At the MS-B86bl level, Cs2CaSnO4 [P-1] (P-1 order) (remark: doubtful: it includes the strain energy of another functional's geometry) shows a formation energy from the elements of -1.66 eV atom⁻¹.
According to RPA@PBEsol, ZrRuMnAl [F-43m] (remark: doubtful: it includes the strain energy of another functional's geometry) has a formation energy from the elements of -0.46 eV atom⁻¹.
According to rSCAN, Ba2HfO4 [I4/mmm] has a formation energy from the elements of -3.51 eV atom⁻¹.
According to BEEF-vdW, FeCoGa [I4mm] has a formation energy from the elements of -0.12 eV atom⁻¹.
At the r2SCAN meta-GGA level, TiWNi<sub>2</sub>Si<sub>4</sub> [P2/m] shows a formation energy from the elements of -0.31 eV atom⁻¹.
According to PET-MAD-S 1.6 (machine-learned potential), Ag<sub>2</sub>InSbSe<sub>4</sub> [Cmme] has a formation energy from the elements of -0.32 eV atom⁻¹.
At the MS0 level, Cs<sub>2</sub>KRbS<sub>6</sub> [Cm] shows a formation energy from the elements of -0.96 eV atom⁻¹.
At the HSE06 hybrid DFT level, KBaMo<sub>6</sub>S<sub>6</sub> [P-6] shows a formation energy from the elements of -0.97 eV atom⁻¹.